{"formula": "near-interface V_O–F complex for Al-doped HfO₂/SiO₂ on Si(001)", "case": "0.5 Å into the amorphous SiO2 from interface 2, the first interface of SiO2 with HfO2", "xc": "DFT-HSE06", "remark": "one site in one model; one charge is only metastable; includes a wider rearrangement of the stack; this method missed its lab check", "E_t − E_v (+1/0), Si [eV]": 2.08}
{"formula": "interstitial H near the SiO₂/(001) Si interface stretched biaxially by 1.5%", "case": "within amorphous SiO₂, 1.2 Å off interface 1, attached to 1 Si in charge state q = +1, to 1 H in charge state q = -1", "xc": "DFT-r2SCAN", "remark": "one site in one model; a metastable level in HSE06; its rebonding leaves an atom further out short of a bond; the defect moves or rebonds away from this site; the H stays a proton, with its electrons on the stack's own atoms; not converged with the cell's size; its depth differs with its charge; the same calculation in HSE06 missed its lab check", "E_t − E_v (0/-1), Si [eV]": 0.43}